* monoclinic TeS₂ [No. 5], under biaxial strain of +2.4% in the (100) plane: GW (G₀W₀@r²SCAN) theoretical smallest valence-to-conduction band gap at the same k-point 1.943 eV
* Ir4Sn3Pb5 [P-43m]: r²SCAN ρ 12.83 g cm⁻³, average distance from each atom to its closest neighbor 2.803 Å, lattice parameter a 6.540 Å, average distance d_avg from Sn to the 4 nearest atoms 2.804 Å, average distance d_avg from Pb to the 4 nearest atoms 2.850 Å